Calculated properties

[transition-state theory on r²SCAN+rVV10] isolated W adatom on Mo(110) under 1.5% biaxial compressive strain (remark: not checked against measurements): rate per path of hopping in the easiest direction (25 °C) = 1.8 s⁻¹, rate per path of hopping in the easiest direction (100 °C) = 450 s⁻¹, rate per path of hopping in the easiest direction (250 °C) = 250000 s⁻¹, rate per path of hopping in the easiest direction (400 °C) = 8.1e+06 s⁻¹
[transition-state theory on RPBE] isolated Ir adatom on Co(0001) under 1.5% biaxial compressive strain (remark: not checked against measurements; only a scale, as the barrier is under 3 kT): rate per path of hopping in the easiest direction (400 °C) = 1.6e+11 s⁻¹
[transition-state theory on RPBE with r²SCAN+rVV10's prefactor] a single Ta adatom on Cu(111) (remark: the same calculation in r2SCAN+rVV10 missed its lab check on barriers; only a scale, as the barrier is under 3 kT): rate per path of hopping in the easiest direction (25 °C) = 4e+11 s⁻¹, rate per path of hopping in the easiest direction (100 °C) = 5.4e+11 s⁻¹, rate per path of hopping in the easiest direction (250 °C) = 7.4e+11 s⁻¹, rate per path of hopping in the easiest direction (400 °C) = 8.9e+11 s⁻¹
[transition-state theory on PBEsol] isolated Rh adatom on Rh(111) with in-surface Au at a concentration of 1/4 ML (remark: not checked against measurements; functionals disagree on its spin; the added element's arrangement is assumed): rate per path of hopping in the easiest direction (25 °C) = 1.0 s⁻¹, rate per path of hopping in the easiest direction (100 °C) = 300 s⁻¹, rate per path of hopping in the easiest direction (250 °C) = 200000 s⁻¹, rate per path of hopping in the easiest direction (400 °C) = 7.1e+06 s⁻¹
[transition-state theory on RPBE with r²SCAN+rVV10's prefactor] a single W adatom on one layer of pseudomorphic Au on W(110) (remark: not checked against measurements; the adatom is metastable, as it's lower once it enters or rearranges the surface; functionals disagree on its spin; the added element's arrangement is assumed): rate per path of hopping in the easiest direction (25 °C) = 20000 s⁻¹, rate per path of hopping in the easiest direction (100 °C) = 840000 s⁻¹, rate per path of hopping in the easiest direction (250 °C) = 5.9e+07 s⁻¹, rate per path of hopping in the easiest direction (400 °C) = 6.2e+08 s⁻¹
[transition-state theory on rev-vdW-DF2] a single Au adatom on Ru(0001), with a full layer of H in fcc hollows (remark: the same calculation in r2SCAN+rVV10 missed its lab check on barriers; the prefactor is assumed, and may be tenfold off): rate per path of hopping in the easiest direction (25 °C) = 3e+08 s⁻¹, rate per path of hopping in the easiest direction (100 °C) = 2.8e+09 s⁻¹, rate per path of hopping in the easiest direction (250 °C) = 3.8e+10 s⁻¹, rate per path of hopping in the easiest direction (400 °C) = 1.7e+11 s⁻¹
[transition-state theory on RPBE with rev-vdW-DF2's prefactor] a single Fe adatom on bare TiN(111), ending in Ti (remark: the same calculation in r2SCAN+rVV10 missed its lab check on barriers; functionals disagree on its spin; the slab's magnetism may be an artefact; only a scale, as the barrier is under 3 kT): rate per path of hopping in the easiest direction (250 °C) = 1.2e+11 s⁻¹, rate per path of hopping in the easiest direction (400 °C) = 2.4e+11 s⁻¹
[transition-state theory on r²SCAN+rVV10] a single Ru adatom on one layer of pseudomorphic Mo on Ta(110) (remark: not checked against measurements; the added element's arrangement is assumed): rate per path of hopping in the easiest direction (25 °C) = 0.17 s⁻¹, rate per path of hopping in the easiest direction (100 °C) = 77 s⁻¹, rate per path of hopping in the easiest direction (250 °C) = 80000 s⁻¹, rate per path of hopping in the easiest direction (400 °C) = 3.8e+06 s⁻¹
[transition-state theory on r²SCAN+rVV10] isolated Cu atom on Ir(111) precovered with 1/4 monolayer of S (remark: not checked against measurements; the added element's arrangement is assumed): rate per path of hopping in the easiest direction (25 °C) = 1.1e+07 s⁻¹, rate per path of hopping in the easiest direction (100 °C) = 1.2e+08 s⁻¹, rate per path of hopping in the easiest direction (250 °C) = 1.8e+09 s⁻¹, rate per path of hopping in the easiest direction (400 °C) = 8.1e+09 s⁻¹
[transition-state theory on HSE06//r²SCAN+rVV10 with r²SCAN+rVV10's prefactor] single W adatom on a WSe2 monolayer (remark: the same calculation in r2SCAN+rVV10 missed its lab check on barriers; the adatom is metastable, as it's lower once it enters or rearranges the surface; only a scale, as the barrier is under 3 kT): rate per path of hopping in the easiest direction (250 °C) = 2.8e+11 s⁻¹, rate per path of hopping in the easiest direction (400 °C) = 5.3e+11 s⁻¹
[transition-state theory on PBEsol with r²SCAN+rVV10's prefactor] Mo_1 on Al(110) (remark: the same calculation in r2SCAN+rVV10 missed its lab check on barriers; the adatom is metastable, as it's lower once it enters or rearranges the surface; the prefactor is assumed, and may be tenfold off): rate per path of hopping in the easiest direction (25 °C) = 1.2e+06 s⁻¹, rate per path of hopping in the easiest direction (100 °C) = 2.5e+07 s⁻¹, rate per path of hopping in the easiest direction (250 °C) = 8.2e+08 s⁻¹, rate per path of hopping in the easiest direction (400 °C) = 5.7e+09 s⁻¹
[transition-state theory on r²SCAN+rVV10] adsorbed H monomer on the clean (0001) surface of beta-Si3N4 (remark: this method missed its lab check on barriers; the surface is metastable, as it has a lower form): rate per path of hopping in the easiest direction (25 °C) = 1.2e-23 s⁻¹, rate per path of hopping in the easiest direction (100 °C) = 2.2e-16 s⁻¹, rate per path of hopping in the easiest direction (250 °C) = 4.3e-08 s⁻¹, rate per path of hopping in the easiest direction (400 °C) = 0.0018 s⁻¹
[transition-state theory on r²SCAN+rVV10 with PBEsol's prefactor] Mo_1 on Ti(0001) (remark: this method missed its lab check on barriers; functionals disagree on its spin; only a scale, as the barrier is under 3 kT): rate per path of hopping in the easiest direction (25 °C) = 2.2e+11 s⁻¹, rate per path of hopping in the easiest direction (100 °C) = 3.4e+11 s⁻¹, rate per path of hopping in the easiest direction (250 °C) = 5.4e+11 s⁻¹, rate per path of hopping in the easiest direction (400 °C) = 7e+11 s⁻¹
[transition-state theory on PBEsol] Ru_1 on Hf(0001) (remark: the same calculation in r2SCAN+rVV10 missed its lab check on barriers): rate per path of hopping in the easiest direction (25 °C) = 1.4e+06 s⁻¹, rate per path of hopping in the easiest direction (100 °C) = 2.8e+07 s⁻¹, rate per path of hopping in the easiest direction (250 °C) = 8.3e+08 s⁻¹, rate per path of hopping in the easiest direction (400 °C) = 5.4e+09 s⁻¹